Simulation summary

Formula	Space group	Functional	Remark	Result
AlCu2BiSe4	I-42m	r2SCAN and r2SCAN+rVV10	signs depend on the cell's orientation	ions' part of the Pockels coefficient (r41) 0.97 pm/V; ions' part of the Pockels coefficient (r63) -0.37 pm/V
In4CdP4Se	R3m	r2SCAN and r2SCAN+rVV10	signs depend on the cell's orientation	ions' part of the Pockels coefficient (r33) 0.85 pm/V; ions' part of the Pockels coefficient (r22) -0.58 pm/V; ions' part of the Pockels coefficient (r51) -0.28 pm/V; ions' part of the Pockels coefficient (r13) -0.34 pm/V